DFT results

When an Al(11-20) slab (R-3m) (11.4 Å thick film) is calculated with HSE06 (remark: doubtful), the work function is 4.15 eV. In experiments on Al (Fm-3m), the work function is 4.2 eV (average value).
We ran TM on SnCs2Cl2At2 (I4/mmm) and found that its hole mass (harmonic mean over directions) is 0.349 m_e.
We ran r2SCAN+D3(BJ) on Ga-site Te (Te_Ga) in GaS (gallium sulfide) (R-3m) (on 1 of 14 sublattice sites) and found that its lattice constant a is 3.656 Å, its lattice constant c is 23.10 Å, its mean distance from the doped site to its 4 nearest neighbours is 2.747 Å and its change in volume per atom is 3.245 %.
When Ga-site Si (Si_Ga) (next to 2 Ga, 3 Hf and 4 Zr) in HfZrGa2 intermetallic (Cc) (on 1 of 16 sublattice sites) is calculated with PBEsol, the density of states within about 0.4 eV of the Fermi level is 0.561 states/eV per atom.
When Ca4AuSnN2 (calcium gold tin nitride) (Amm2) is calculated with v2-sregTM, the density of states within about 0.2 eV of the Fermi level is 0.267 states/eV per atom.
When the (11-20) surface of MgHgS2 (R-3m) (3.9 Å film) is calculated with r²SCAN, the electron affinity is 3.55 eV.
We ran LDA on a (110) slab of Mg2Sc3Ni2 intermetallic (~11 Å thick, indexed on the ordered crystal's axes, outermost Mg replaced by In) and found that its net moment is 0.00 μB per atom.
When N-site O (O_N) (site 4 of 7) in Sc4Al3N7 (scandium aluminum nitride) (Cm) (on 1 of 21 sublattice sites) is calculated with optB86b-vdW, the calculated widest gap near the Fermi level is 0.675 eV and the calculated gap between filled and empty levels is 0.000 eV.
We ran PBEsol on the (100) surface of RbCaCl3 (P4/mbm) (11.1 Å film) and found that its ionization potential is 7.08 eV.
We ran r²SCAN on a wurtzite BP(10-10) slab (11.0 Å thick film) and found that its ionization potential is 5.17 eV.
We ran HSE06 on a (11-20) slab of KZnP (potassium zinc phosphide) (~8 Å thick, outermost K replaced by Na) and found that its calculated smallest direct gap is 2.268 eV.
We ran r²SCAN on Mg2GeO4 (Pbam) and found that its mean electron mass is 0.34 electron masses.